Simulation summary

Crystal  Case  Functional  Remark  Result
gaseous GaMe(NHtBu)  name: (tert-butylamido)(methyl)gallium  ωB97X-D3(BJ)  -  net Hirshfeld charge on the Ga atom 0.31 e; Hirshfeld partial charge on the methyl (Me) ligand -0.14 e; Hirshfeld charge on the tert-butylamido ligand -0.18 e; net Hirshfeld spin population at the Ga site 0.73; integrated Hirshfeld spin density on the methyl group 0.16; Hirshfeld spin population on the tert-butylamido ligand 0.11
gaseous GaH2(OiPr)  name: dihydrido(isopropoxo)gallium  ωB97X-D3(BJ)  -  net Hirshfeld charge on the Ga atom 0.48 e; partial charge (Hirshfeld) per terminal H on the central Ga -0.12 e; Hirshfeld charge of the isopropoxy group -0.25 e
gaseous GaOCl  name: chlorooxogallium  ωB97X-D3(BJ)  -  net Hirshfeld charge on the Ga atom 0.62 e; net Hirshfeld charge on the O atom -0.50 e; net Hirshfeld charge on the Cl atom -0.13 e
gaseous Ga(OAc)2⁺  singlet, cation of: bis(acetato)gallium  ωB97X-D3(BJ)  -  net Hirshfeld charge on the Ga atom 0.85 e; Hirshfeld charge on each acetato ligand 0.07 e
gaseous GaH3⁺  doublet, in loosely held pieces, cation of: gallium trihydride  ωB97X-D3(BJ)  -  net Hirshfeld charge on the Ga atom 0.82 e; algebraically smallest Hirshfeld charge of an individual hydrogen atom 0.00 e; most positive Hirshfeld charge on a single H atom 0.18 e; net Hirshfeld spin population at the Ga site 0.21; lowest Hirshfeld atomic spin density among the H atoms 0.03; highest Hirshfeld atomic spin density on any H atom 0.74
gaseous GaH2(SiMe3)⁺  doublet, cation of: dihydrido(trimethylsilyl)gallium  ωB97X-D3(BJ)  -  net Hirshfeld charge on the Ga atom 0.56 e; partial charge (Hirshfeld) per terminal H on the central Ga -0.05 e; Hirshfeld charge on the trimethylsilyl ligand 0.53 e; net Hirshfeld spin population at the Ga site 0.35; Hirshfeld atomic spin population of each lone hydrogen atom on the central gallium 0.06; Hirshfeld spin population on the trimethylsilyl ligand 0.52
gaseous GaF3  name: gallium trifluoride  ωB97X-D3(BJ)  -  net Hirshfeld charge on the Ga atom 0.83 e; Hirshfeld partial charge on each fluorine atom -0.28 e
gaseous GaMe2(SH)⁺  doublet, cation of: dimethyl(sulfanyl)gallium  ωB97X-D3(BJ)  -  net Hirshfeld charge on the Ga atom 0.64 e; charge per CH3 ligand (Hirshfeld) -0.01 e; sum of Hirshfeld atomic charges over the SH fragment 0.38 e; net Hirshfeld spin population at the Ga site 0.02; unpaired spin population on each methyl ligand from Hirshfeld analysis 0.02; Hirshfeld spin population on the sulfanyl ligand 0.95
gaseous GaMe(OSiMe3)⁻  singlet, anion of: methyl(trimethylsiloxo)gallium  ωB97X-D3(BJ)  -  net Hirshfeld charge on the Ga atom -0.05 e; Hirshfeld partial charge on the methyl (Me) ligand -0.37 e; Hirshfeld charge on the trimethylsiloxo ligand -0.57 e
gaseous GaH2(NEtMe)⁻  doublet, anion of: (ethylmethylamido)dihydridogallium  ωB97X-D3(BJ)  the ion is at best metastable  net Hirshfeld charge on the Ga atom -0.11 e; partial charge (Hirshfeld) per terminal H on the central Ga -0.21 e; net charge on the NEtMe moiety from Hirshfeld population analysis -0.46 e; net Hirshfeld spin population at the Ga site 0.75; Hirshfeld atomic spin population of each lone hydrogen atom on the central gallium 0.06; NEtMe spin population (Hirshfeld) 0.13
gaseous GaMe(dmae)  name: (2-dimethylaminoethoxo)(methyl)gallium  ωB97X-D3(BJ)  -  net Hirshfeld charge on the Ga atom 0.25 e; Hirshfeld partial charge on the methyl (Me) ligand -0.17 e; Hirshfeld charge on the 2-dimethylaminoethoxo ligand -0.07 e; net Hirshfeld spin population at the Ga site 0.70; integrated Hirshfeld spin density on the methyl group 0.15; Hirshfeld spin population on the 2-dimethylaminoethoxo ligand 0.15
gaseous GaMe2(OMe)⁺  doublet, cation of: methoxodimethylgallium  ωB97X-D3(BJ)  -  net Hirshfeld charge on the Ga atom 0.69 e; charge per CH3 ligand (Hirshfeld) 0.00 e; Hirshfeld fragment charge of CH3O 0.32 e; net Hirshfeld spin population at the Ga site 0.01; unpaired spin population on each methyl ligand from Hirshfeld analysis 0.02; methoxido ligand spin population from Hirshfeld analysis 0.95
gaseous GaMe(OSiH3)⁺  singlet, cation of: methyl(siloxo)gallium  ωB97X-D3(BJ)  -  net Hirshfeld charge on the Ga atom 0.94 e; Hirshfeld partial charge on the methyl (Me) ligand 0.13 e; Hirshfeld charge on the siloxo ligand -0.07 e
gaseous GaBr3  name: gallium tribromide  ωB97X-D3(BJ)  -  net Hirshfeld charge on the Ga atom 0.43 e; Hirshfeld partial charge on each bromine atom -0.14 e
gaseous GaMe2(NMe3)⁺  singlet, cation of: dimethyl(trimethylamine)gallium  ωB97X-D3(BJ)  -  net Hirshfeld charge on the Ga atom 0.62 e; charge per CH3 ligand (Hirshfeld) -0.05 e; Hirshfeld charge on the trimethylamine ligand 0.49 e
gaseous GaHF⁻  singlet, anion of: fluorohydridogallium  ωB97X-D3(BJ)  -  net Hirshfeld charge on the Ga atom -0.26 e; net Hirshfeld charge on the H atom -0.28 e; net Hirshfeld charge on the F atom -0.46 e